DFT results

With r2SCAN+rVV10//rev-vdW-DF2, we obtain for CH₃OH(ads) → CH₃O(ads) + H(ads) on Ru(0001) at a CH₂CHCHCH₂ precoverage of 2.0 nm⁻² (cell cross-section 1.02 nm^2) (remark: not checked against measurements) a reaction energy (each species adsorbed separately) of -0.65 eV. With RPBE//rev-vdW-DF2, we obtain for the reaction CH3* → CH2* + H* on Si-terminated NiSi2(111) precovered with 3.5 CH3 per nm² (cell cross-section 1.15 nm^2) (remark: not checked against measurements) a reaction energy (each species adsorbed separately) of 0.99 eV. Calculations on NH₃(ads) → NH₂(ads) + H(ads) over Si-precovered (10.3 per nm²) Ru/Si-terminated RuSi(110) of the CsCl type (cell cross-section 0.97 nm^2) with rev-vdW-DF2 (remark: not checked against measurements) yield a reaction energy (each species adsorbed separately) of -0.28 eV. With optB88-vdW//rev-vdW-DF2, we obtain for the reaction Rh(CH2CHCH2)3* → Rh(CH2CHCH2)2(CH2CHCH)* + H* on Rh(111) (remark: this method puts whole depositions too far uphill) a reaction energy (each species adsorbed separately) of -1.76 eV. With optB88-vdW//rev-vdW-DF2, we obtain for the reaction Mo(PhEt)2* + O* → Mo(PhEt)* + cyclo[C(CH2CH3)CHCH(O)CHCHCH]* on Mo(111) (PhEt: ethylbenzene) (remark: this method puts whole depositions too far uphill; an adsorbate's ring lies on the surface, and has nearly left its metal) a reaction energy (each species adsorbed separately) of -1.85 eV. With optB88-vdW//rev-vdW-DF2, we obtain for the reaction H2* → 2 H* on Al/Sc-terminated Al3Sc(111) precovered with 8.6 CH3 per nm² (1.16 nm² cell) (remark: not checked against measurements) a reaction energy (each species adsorbed separately) of -0.65 eV. With HSE06-D3(BJ)//r2SCAN+rVV10, we obtain for the reaction Cl(g) + H* → HCl(g) (abstraction by a radical) at a surface Si atom on hydrogen-terminated Si(111) surface (slab area 1.15 nm² per cell) (remark: not checked against measurements; other bonds change too) a reaction energy (from the separated reactants to the separated products) of -1.13 eV, a reaction energy (from the separated reactants to the adsorbed products, before desorption) of -1.37 eV and a desorption energy of the gaseous product of 0.24 eV. With RPBE//rev-vdW-DF2, we obtain for the reaction Al(acac)(CH3)2* → Al(acac)(CH3)* + CH3* on Al/Cu-terminated θ-CuAl2(101) (acac: acetylacetonate) (remark: this method puts whole depositions too far uphill) a reaction energy (each species adsorbed separately) of -0.50 eV.